Computed values

MACE-MPA-0 (machine-learned potential) gives a (001)-oriented surface of Ni3In2Bi2 (C2/m) (film thickness 15.4 Å) a surface energy σ of 0.56 J m⁻².